Calculated properties

film of KLuS₂ (0001) on GaAs (111)A, coincidence cell 3 | r2SCAN+rVV10 | work of separation 0.340 J/m² | shortest distance across 3.31 Å | interface dipole -1.67 eV
Si0.34375Ge0.65625/Si on Si0.4375Ge0.5625(001) | HSE06 + spin-orbit coupling | electron barrier from the first layer into the second -0.587 eV | hole barrier from the first layer into the second 0.396 eV | theoretical first layer's gap 0.941 eV | theoretical second layer's gap 0.750 eV